{"formula": "vitreous GeSe", "case": "reaction Ge-Se + NH3 → Ge-NH2 + H-Se of one molecule with one Ge-Se bond, at one 2.51 Å bond picked for a low product, with the attacked Ge bonded to 3 Se, and the leaving Se to 2 Ge at an angle of 101° to the bond", "xc": "r2SCAN+rVV10", "remark": "a learned potential made the glass; other bonds change too; the attacked bond doesn't fully break", "zero-point vibrational energy correction to the reaction energy (isolated molecule and bare glass as reactants) [eV]": 0.00}
{"formula": "amorphous CaMgSi2O6", "case": "reaction Ca-O + H2 → Ca-H + H-O of one molecule with one Ca-O bond, at one 2.36 Å bond picked as typical, with the attacked Ca bonded to 6 O, and the leaving O to 1 Si, 1 Mg and 1 Ca at angles of 104° and 129° to the bond", "xc": "r2SCAN+rVV10", "remark": "a learned potential made the glass; other bonds change too; the attacked bond doesn't fully break", "zero-point vibrational energy correction to the reaction energy (isolated molecule and bare glass as reactants) [eV]": 0.21}
{"formula": "hydroxylated monoclinic ZrO2(-111) with 4.5×10¹⁴ cm⁻² bridging OH groups", "case": "reaction O-Zr(NMe2)3* + OH → O-Zr(NMe2)2(OH)* + NMe2 (ligand's substitution by a radical; following O-H* + Zr(NMe2)4 → O-Zr(NMe2)3* + HNMe2; the grafted Zr is bonded to two O of the surface), 1.33 nm² cell", "xc": "r2SCAN+rVV10", "ZPE contribution to the overall reaction energy, with reactants and products both at infinite separation [eV]": 0.00}
{"formula": "hydroxylated monoclinic HfO2(-111), with 2.3 terminal OH and 2.3 bridging OH per nm²", "case": "reaction O-HfCl3* + O → O-HfOCl2* + Cl (ligand's substitution by a radical; following O-H* + HfCl4 → O-HfCl3* + HCl; the grafted Hf is bonded to two O and one OH of the surface), 1.31 nm² cell", "xc": "r2SCAN+rVV10", "ΔE_ZPE of reaction, separated products minus separated reactants [eV]": 0.02}
{"formula": "vitreous Nb2O5", "case": "reaction Nb-O + HF → Nb-F + H-O of one molecule with one Nb-O bond, at one 1.79 Å bond picked for a low transition state, with the attacked Nb bonded to 6 O, and the leaving O to 2 Nb at an angle of 144° to the bond", "xc": "r2SCAN+rVV10", "remark": "a learned potential made the glass; other bonds change too; the molecule falls apart with no barrier; the attacked bond doesn't fully break", "zero-point vibrational energy correction to the reaction energy (isolated molecule and bare glass as reactants) [eV]": 0.09}
{"formula": "amorphous Si3N4 with 4.3 NH2 and 4.3 NH per nm²", "case": "etch step (*N)2(*NH)Si(OH) + H2O(g) → (*N)(*NH)Si(OH)2 + *NH (H2O breaking the Si-N back bond (to *N)), at the Si that starts bonded to O at 1.64, N at 1.71, N at 1.79 and N at 1.86 Å, whose 1.86 Å bond breaks, 1.16 nm² cell", "xc": "r2SCAN+rVV10", "remark": "its edge-sharing tetrahedra may be unusually reactive; one patch of a glass that a learned potential made; one site of one small amorphous model; the surface is metastable, as it has a lower form", "zero-point energy correction to the reaction energy relative to the separated reactants [eV]": 0.13}
{"formula": "Ge(001)-(2×1), bare except at the reaction site", "case": "reaction Si2H5* → SiH2* + SiH3* (decomposition of an adsorbed fragment; the group's SiH3 moves to a surface Ge atom that is three or more bonds from its site, and its Si atom bonds to a surface Ge atom that is two bonds from its site) at the two atoms of one dimer (Ge-Si2H5 and Ge-H), 2.56 nm² cell", "xc": "r2SCAN+rVV10", "remark": "a state with two lone dangling bonds may have a lower, spin-polarized form; other bonds change too; the reference surface relaxed to a lower form", "zero-point vibrational contribution to the energy of reaction [eV]": 0.01}
{"formula": "vitreous La2O3", "case": "reaction La-O + CH3OH → La-OCH3 + H-O of one molecule with one La-O bond, at one 2.37 Å bond picked for a low transition state, with the attacked La bonded to 5 O, and the leaving O to 4 La at angles of 103°, 112° and 139° to the bond", "xc": "r2SCAN+rVV10", "remark": "a learned potential made the glass; other bonds change too; the molecule falls apart with no barrier; the attacked bond doesn't fully break", "zero-point vibrational energy correction to the reaction energy (isolated molecule and bare glass as reactants) [eV]": 0.04}
{"formula": "(01-12)-oriented InF3 surface", "case": "ligand transfer F* + Ga(NMe2)3 → NMe2* + GaF(NMe2)2, which hands NMe2 to a top In atom (originally bonded to 6 F), 1.17 nm² cell", "xc": "r2SCAN+rVV10", "remark": "a structure isn't fully relaxed; its electronic state is in doubt; the product has a lower form", "ZPE(separated products) − ZPE(separated reactants) [eV]": -0.04}
{"formula": "bare GaN(10-10)", "case": "reaction TiCl4 → TiCl3* + Cl* (dissociative adsorption), 0.99 nm² cell", "xc": "r2SCAN+rVV10", "remark": "other bonds change too", "ZPE correction to the reaction energy, separated reactants to product [eV]": 0.01}
{"formula": "hydroxylated α-cristobalite SiO2(101) (4.9 OH/nm², single silanols)", "case": "etch step (*O)3SnF + HF(g) → (*O)2SnF2···*OH (HF adding across the Sn-O back bond; Sn in place of the reacting Si atom), 1.63 nm² cell", "xc": "r2SCAN+rVV10", "remark": "the product has a lower form", "zero-point energy correction to the reaction energy relative to the separated reactants [eV]": 0.11}
{"formula": "Si(100)-(2×1), with one Cl on each dimer atom", "case": "etch step (*Si)2SiCl2 + Br(g) → (*Si)SiBrCl2 + *Si• (Br• breaking the Si-Si back bond; once the site has reacted with 1 Cl2), 1.18 nm² cell", "xc": "r2SCAN+rVV10", "remark": "includes the strain of a crowded layer; the path was followed in a higher electronic state; without the halogen atom's spin-orbit coupling", "ZPE correction to the reaction energy (separated reactants → product) [eV]": 0.03}
{"formula": "SrTiO3(001) (tetragonal phase, TiO2 termination, no adsorbates)", "case": "etch step *TiCl + HCl(g) → *TiCl-Cl + H (on 1 O) (HCl splitting its H-Cl bond; once the site has reacted with 1 HCl), 1.21 nm² cell", "xc": "r2SCAN+rVV10", "remark": "other bonds change too; the product isn't quite the equation's", "ZPE correction to the reaction energy (separated reactants → product) [eV]": 0.16}
{"formula": "bare Cu2O(111)", "case": "etch step HBr(g) → Br (on 1 Cu) + H (on 1 O), with the surface's Cu-Cu formed, and Cu-Cu parted (HBr splitting its H-Br bond, starting over Cu and O), 1.24 nm² cell", "xc": "r2SCAN+rVV10", "remark": "the surface is metastable, as it has a lower form", "zero-point energy correction to the reaction energy relative to the separated reactants [eV]": 0.15}
{"formula": "otherwise H-passivated Ge(001)-2×1 surface", "case": "reaction H* + Br* → HBr(g) (recombinative desorption) at neighbouring atoms of two dimers in one row (Ge-H and Sn-Br), 2.56 nm² cell", "xc": "r2SCAN+rVV10", "zero-point vibrational energy (ZPVE) correction to the reaction energy for forming the separated products [eV]": -0.07}
{"formula": "amorphous InGaZnO4", "case": "reaction In-O + HF → In-F + H-O of one molecule with one In-O bond, at one 2.15 Å bond picked as typical, with the attacked In bonded to 5 O, and the leaving O to 1 Ga, 1 Zn and 2 In at angles of 105°, 106° and 120° to the bond", "xc": "r2SCAN+rVV10", "remark": "a learned potential made the glass; other bonds change too; the molecule falls apart with no barrier; the attacked bond doesn't fully break", "zero-point vibrational energy correction to the reaction energy (isolated molecule and bare glass as reactants) [eV]": 0.12}
{"formula": "Si0.5Ge0.5(100)(2×1) with one F per dimer atom", "case": "etch step (*Ge)(*GeF)(*Si)SiF + F(g) → (*GeF)(*Si)SiF2 + *Ge• (F• breaking the Si-Ge back bond, from the Si side), at a site where one Si atom starts bonded to F at 1.59, Si at 2.36, Ge at 2.39, Ge at 2.47 Å, 1.22 nm² cell", "xc": "r2SCAN+rVV10", "remark": "its electronic state is in doubt; one random arrangement of the alloy", "ZPE correction to the reaction energy (separated reactants → product) [eV]": 0.06}
{"formula": "amorphous hydrogenated silicon-rich nitride (SiN:H) with 13 atomic percent hydrogen (simulation cell Si52N56H16)", "case": "reaction Si-H + HBr → Si-Br + H2 of one molecule with one Si-H bond, at one 1.48 Å bond picked as typical, with the attacked Si bonded to 1 H, 2 N and 1 Si, and the leaving H to 1 Si", "xc": "r2SCAN+rVV10", "remark": "the glass is a bond-switching model", "ZPE-corrected minus uncorrected reaction energy (relative to the free gas and the empty glass, by-product released to the gas phase) [eV]": -0.09}
{"formula": "vitreous TiO2", "case": "reaction Ti-O + H2S → Ti-SH + H-O of one molecule with one Ti-O bond, at one 1.94 Å bond picked as typical, with the attacked Ti bonded to 6 O, and the leaving O to 3 Ti at angles of 113° and 134° to the bond", "xc": "r2SCAN+rVV10", "remark": "a learned potential made the glass; other bonds change too; the molecule splits at another bond first", "zero-point vibrational energy correction to the reaction energy (isolated molecule and bare glass as reactants) [eV]": 0.18}
{"formula": "vitreous Hf2Si2O5N2", "case": "reaction Si-N + HBr → Si-Br + H-N of one molecule with one Si-N bond, at one 1.75 Å bond picked for a low transition state and as typical, with the attacked Si bonded to 2 O and 2 N, and the leaving N to 3 Si at angles of 110° and 120° to the bond", "xc": "r2SCAN+rVV10", "remark": "a learned potential made the glass; other bonds change too; the attacked bond doesn't fully break", "zero-point vibrational energy correction to the reaction energy (isolated molecule and bare glass as reactants) [eV]": 0.17}
{"formula": "vitreous MgSiO3", "case": "reaction Si-O + HCl → Si-Cl + H-O of one molecule with one Si-O bond, at one 1.73 Å bond picked as typical, with the attacked Si bonded to 4 O, and the leaving O to 2 Si and 1 Mg at angles of 120° and 132° to the bond", "xc": "r2SCAN+rVV10", "remark": "a learned potential made the glass; other bonds change too; the molecule falls apart with no barrier", "zero-point vibrational energy correction to the reaction energy (isolated molecule and bare glass as reactants) [eV]": 0.16}